BN(1L)/Ga2Se3(1L) stack (polar Ga2Se3, α-In2Se3 prototype), √7×√7 on √3×√3 cells, rotated by 11°, the polar layer strained to fit, the polar layer's dipole towards BN, which lies on its fourfold side by optB86b-vdW (remark: not checked against measurements) → conduction-band offset (CBO) of BN with respect to the polar layer 2.742 eV, conduction band minimum of BN relative to the vacuum level below the polar layer -2.554 eV
stack of pseudomorphic GaP on Si(001), interface 2 by TASK (remark: not checked against measurements) → conduction band offset (CBM of GaP less that of Si) 0.48 eV
coherent In0.5Ga0.5P/GaAs(001) heterostructure with no strain relaxation in In0.5Ga0.5P, interface 2 by TASK (remark: the alloy is an ordered stand-in; not checked against measurements) → conduction band offset (CBM of In0.5Ga0.5P less that of GaAs) 0.22 eV
monolayer MoS2 on a polar monolayer of α-In2Se3, √7×√7 on 2×2 cells, rotated by 19°, the polar layer strained to fit, the polar layer's dipole towards MoS2, which lies on its fourfold side by rev-vdW-DF2 (remark: not checked against measurements) → conduction-band offset (CBO) of MoS2 with respect to the polar layer 0.382 eV, conduction band minimum of MoS2 relative to the vacuum level below the polar layer -5.459 eV
a stack of pseudomorphic In0.5Ga0.5As on InP(001), interface 2 by HISS (remark: the alloy is an ordered stand-in; not checked against measurements) → conduction band offset (CBM of InP less that of In0.5Ga0.5As) 0.37 eV
PtS2(1L)/Ga2S3(1L) stack (polar Ga2S3, α-In2Se3 prototype), 1×1 on 1×1 cells, the polar layer strained to fit, the polar layer's dipole towards PtS2, which lies on its fourfold side by HSE06 on r2SCAN+rVV10 geometries (remark: not checked against measurements) → conduction-band offset (CBO) of PtS2 with respect to the polar layer -1.199 eV, conduction band minimum of PtS2 relative to the vacuum level below the polar layer -5.910 eV
WS2/CuGaP2Se6 heterostructure (monolayer on polar monolayer), 2×2 on 1×1 cells, the polar layer strained to fit, the polar layer's dipole towards WS2, which lies on its side with the Cu by rev-vdW-DF2 with spin-orbit coupling (remark: not checked against measurements) → conduction-band offset (CBO) of WS2 with respect to the polar layer 0.565 eV, conduction band minimum of WS2 relative to the vacuum level below the polar layer -4.369 eV
stack of pseudomorphic Si0.5Ge0.5 on Si(001), interface 1 by HISS (remark: not checked against measurements) → conduction band offset (CBM of Si less that of Si0.5Ge0.5) -0.12 eV
vertical stack of monolayer GaS (top) and polar monolayer α-In2Se3 (bottom), 2×2 on √3×√3 cells, rotated by 30°, the polar layer strained to fit, the polar layer's dipole towards GaS, which lies on its fourfold side by rev-vdW-DF2 (remark: not checked against measurements) → conduction-band offset (CBO) of GaS with respect to the polar layer 0.796 eV, conduction band minimum of GaS relative to the vacuum level below the polar layer -5.117 eV
coherent Al0.5Ga0.5N/GaN(0001) heterostructure with no strain relaxation in Al0.5Ga0.5N, interface 1, the Ga face, (0001), of GaN against Al0.5Ga0.5N by r2SCAN (remark: the alloy is an ordered stand-in; not checked against measurements) → conduction band offset (CBM of Al0.5Ga0.5N less that of GaN) 0.64 eV
coherent Al0.25Ga0.75As/GaAs(001) heterostructure with no strain relaxation in Al0.25Ga0.75As, interface 1 by r2SCAN (remark: the alloy is an ordered stand-in; not checked against measurements) → conduction band offset (CBM of Al0.25Ga0.75As less that of GaAs) 0.21 eV
MoS2(1L)/Al2Se3(1L) stack (polar Al2Se3, α-In2Se3 prototype), 2×2 on √3×√3 cells, rotated by 30°, the polar layer strained to fit, the polar layer's dipole towards MoS2, which lies on its fourfold side by optB86b-vdW (remark: not checked against measurements) → conduction-band offset (CBO) of MoS2 with respect to the polar layer -1.410 eV, conduction band minimum of MoS2 relative to the vacuum level below the polar layer -6.032 eV